Task: estimate the DFT (r2SCAN) result for ZrNiGa in P-62m.
Answer: ΔHf -0.70 eV atom⁻¹

Q: What does hybrid DFT (HSE06) give for Cd3HgSeS3 in P1?
A: The calculated energy gap is 1.33 eV.

Q: What does PBEsol+DMFT give for zeta-Ti4N3?
A: The max. long-lived d moment (PM state) is 0.105 μ_B, the largest equal-time local magnetic moment of any d shell is 1.523 μ_B and the mass enhancement factor is 1.175.

Task: estimate the DFT (r2SCAN) result for Ti2Al2WRu3 intermetallic in P4mm.
Answer: B0 215 GPa

Q: What does SevenNet-0 (machine-learned potential) give for the tin zirconium oxide Sn2Zr2O in P4/mmm?
A: The ΔHf is -1.05 eV atom⁻¹.

Q: What does HSE06+D3 give for C18H10F6 in P-1 (at 4 GPa)?
A: The lattice parameter a is 6.530 Å, the lattice constant b is 6.484 Å, the length of lattice vector c is 7.037 Å, the density ρ is 1.940 g cm⁻³, the nearest-neighbor distance averaged over all atoms is 1.191 Å and the min. F–1NN distance is 1.340 Å.

Task: estimate the DFT (PBEsol) result for HfZrPt12In2 in I4/mmm (+1.5% biaxial strain in the (110) plane).
Answer: DOS within ~0.4 eV of EF 0.491 states/eV per atom, E(ε) − E(0) 6.125 meV per atom and ⟨σ∥⟩ (tension positive) 3.951 GPa

Task: estimate the DFT (PBEsol) result for LaCuSn2 intermetallic in Cmcm.
Answer: atomic volume 23.6 Å^3/atom

Q: What does DFT (PBEsol) give for BaAlAsPO8 in P3m1 (+1.8% shear strain between [1-100] and [0001])?
A: The DOS within ~0.4 eV of EF is 0.530 states/eV per atom, the E(ε) − E(0) is 0.383 meV per atom and the shear stress σs is 0.500 GPa.

Task: estimate the hybrid DFT (HSE06) result for the yttrium aluminum tantalum oxide Y3Al3Ta2O14 in C2.
Answer: calculated lowest direct band-gap energy E_dir 5.126 eV

Task: estimate the Stillinger-Weber (force field) result for Cd5ZnSSe5 in P3m1 (-3% biaxial strain in the (0001) plane).
Answer: E(ε) − E(0) 19.17 meV per atom and ⟨σ∥⟩ (tension positive) -4.013 GPa

Q: What does GLLB-SC give for Mg2SiS4 in P-3m1?
A: The me* is 0.37 m_0.

Task: estimate the RPA@r²SCAN result for FeTeSe in P2/m.
Answer: ΔHf -0.26 eV atom⁻¹

Q: What does DFT (r2SCAN) give for Li2HgSiSe4 in Ama2?
A: The atomic volume is 24.4 Å^3/atom.

Q: What does rVV10 give for C4H10N2S4 in P2_1/c?
A: The me* is 1.40 m_0.

Task: estimate the rSCAN result for MoCuAl2 intermetallic in P4/mmm (-1.2% biaxial strain in the (100) plane).
Answer: DOS within ~0.2 eV of EF 0.616 states/eV per atom, mean carrier speed at the Fermi energy 3.434 10⁵ m/s, E(ε) − E(0) 2.546 meV per atom and ⟨σ∥⟩ (tension positive) -2.509 GPa

Task: estimate the HSE06+D3 result for α-CO.
Answer: calculated energy gap 8.05 eV

Q: What does DFT (PBEsol) give for SrMnSeO6 in P312 (remark: without LO-TO splitting)?
A: The highest Γ-point phonon frequency is 698 cm⁻¹.

Q: What does DFT (PBEsol) give for ScHfCoZn intermetallic in P4mm (spins ferromagnetic) (remark: doubtful)?
A: The max. atomic spin moment ms is 0.320 μ_B.

Task: estimate the DFT (PBEsol) result for NiAgCu2 intermetallic in P2/m (+1% biaxial strain in the (100) plane).
Answer: atomic volume 12.6 Å^3/atom

Task: estimate the DFT (PBEsol) result for La5P4Sb in C2/m (remark: doubtful: the average over energy may be far from the value at the Fermi level itself, and can even change the other way).
Answer: DOS within ~0.2 eV of EF 0.168 states/eV per atom

Q: What does MACE-MPA-0 (machine-learned potential) give for La2Pt2Ag in Cmmm?
A: The G_VRH is 21.42 GPa, the Young's modulus (Voigt–Reuss–Hill average) is 58.14 GPa, the VRH Poisson's ratio is 0.357, the polycrystalline longitudinal sound velocity is 3.083 km/s, the polycrystalline transverse sound velocity is 1.453 km/s and the Debye temperature from elastic wave velocities is 165.6 K.

Q: What does rev-vdW-DF2 give for TiPt2S3Se3 in R3?
A: The me* is 1.17 m_0.

Task: estimate the rev-vdW-DF2 result for NaAs4N3O6 in P6/mmm.
Answer: ΔHf -0.95 eV atom⁻¹